Calculated properties

DFT-PBEsol predicts that Hf2O9Pb3Sn (space group P3m1, No. 156) has an effective mass of electrons of 0.35 m0.